DFT results

At the r²SCAN level, orthorhombic Mg8AgAl2 (space group Immm) shows a resistivity–mean free path product along the worst axis of 17.2 ×10⁻¹⁶ Ω m².
According to r²SCAN+rVV10, monoclinic C11H13FO4 (space group C2) has an average electron effective mass of 6.80 m0.
At the r²SCAN level, monoclinic La8Ir4Ag (space group C2/m) shows an intraband plasma frequency of 2.09 eV, an rms band velocity at the Fermi level of 2.70 ×10⁵ m/s, a ρλ of 32.6 ×10⁻¹⁶ Ω m², a smallest principal plasma frequency of 1.90 eV, a maximum plasma frequency of 2.24 eV and an electrical resistivity times electron mean free path (ρ·λ) for transport along the best axis of 30.3 ×10⁻¹⁶ Ω m².
According to r²SCAN, orthorhombic SrMgSi2 (space group Pnma) has an average Sr Bader charge of 1.31 e, an average Mg Bader charge of 1.52 e and an average Si Bader charge of -1.42 e.
At the r²SCAN level, Ca5Cu6O12 (space group P2/c) shows a slope of Eg versus pressure of 0.1 meV/GPa, a calculated dE_g/d ln V of -0.01 eV, a calculated volume deformation potential of the minimum direct band gap of -0.10 eV, a log-log slope of magnetic moment versus volume of 0.03 and a bulk modulus of 109 GPa.
At the r²SCAN+rVV10 level, rhombohedral Na3In3USe8 (space group R-3m) shows a calculated band gap Eg of 0.40 eV.
At the r²SCAN level, orthorhombic V5WMo6 (space group Immm) shows an average QTAIM atomic volume of V of 10.7 Å3, an average QTAIM atomic volume of W of 17.0 Å3 and an average QTAIM atomic volume of Mo of 17.3 Å3.
According to r²SCAN+U, orthorhombic FrTiVF6 (space group Imma) has a volume per atom of 16.7 A^3/atom.
At the r²SCAN+rVV10 level, orthorhombic YTe2 (space group Immm) shows a ΔEf of -1.40 eV/atom.
At the r²SCAN+rVV10 level, monoclinic La6BiSb2Se3 (space group C2/m) shows an average QTAIM atomic volume of La of 24.2 Å3, an average QTAIM atomic volume of Bi of 44.1 Å3, an average QTAIM atomic volume of Sb of 43.0 Å3 and an average QTAIM atomic volume of Se of 34.8 Å3.
According to r²SCAN, orthorhombic La5PdIn2 (space group Pbam) has an indium 5s occupation number per atom of 1.2, a mean energy of the filled indium 5s states measured from the Fermi level of -5.23 eV, an indium 5p occupation number per atom of 2.2 and a mean energy of the filled indium 5p states measured from the Fermi level of -1.14 eV.
According to r²SCAN+rVV10, monoclinic Rb4Sb2S5 (space group Cm) has a NN Sb–S separation of 2.39 angstrom and a NN Rb–S separation of 3.24 angstrom.
At the r²SCAN+rVV10 level, monoclinic CsScGeS4 (space group P21/m) shows a ΔEf of -1.37 eV/atom.
According to r²SCAN, K2Zn3SiAs4 (space group C222) has an EFG Vzz (As) of 9.98 ×10²¹ V/m², an As quadrupolar asymmetry parameter ηQ of 0.37, a modulus of the arsenic nuclear quadrupole coupling e²Qq/h of 75.0 MHz and a highest nuclear quadrupole resonance frequency of arsenic of 38.4 MHz.
According to r²SCAN shifted to the HSE06 gap, PrCuSe2 (space group P21/c) has a RI at 589 nm (vibration direction 24° from a) of 3.23, a refractive index at 17° from [001] at a wavelength of 589 nm of 3.46 and a refractive index along the b axis at 589 nm of 3.57.
According to r²SCAN+rVV10, BaBi3 (space group Cmcm) has a calculated band gap Eg of 0.00 eV.